Calculated properties

r²SCAN predicts that phosphorus at the symmetric [-111] tilt boundary Σ7 (321) of bcc molybdenum (solute coverage 1.08 atoms/nm²) (remark: this method missed its lab check) has a segregation energy from its most stable site in bulk Mo (negative if bound) (most stable site) of -1.67 eV.